{"formula": "Ta2S", "sg": "P2/c, no. 13", "case": "He in an interstitial position", "xc": "r2SCAN meta-GGA", "difference in total cell magnetic moment (with minus without one interstitial He atom) [μ_B]": 0.00}